Calculated properties

At the TASK level, oxygen vacancy near the a-HfO2/a-InGaZn4O7 interface (d = 4.0 Å from interface 2 into a-InGaZn4O7, first shell 1 Ga / 2 Zn) (remark: one site in one model; includes a wider rearrangement of the stack; not converged with the cell's size; a lower structure may be missing; the same calculation in HSE06 missed its lab check) shows an effective correlation energy U_eff at charge state +1 of -0.56 eV. According to PBE0-D3(BJ)//ωB97X-D3(BJ), gaseous PGMEA (name: 1-methoxy-2-propyl acetate) has a vertical ionization energy of 9.44 eV.